DFT results

BC8 silicon by vdW-DF2 -> energy relative to the diamond structure 226.0 meV/atom
BC8 tin by WC (remark: doubtful: it includes the strain energy of another functional's geometry) -> energy relative to the diamond structure 56.84 meV/atom
carbon in R$\bar{3}$, No. 148 by PBEsol (remark: doubtful: it includes the strain energy of another functional's geometry) -> energy relative to the diamond structure 797.6 meV/atom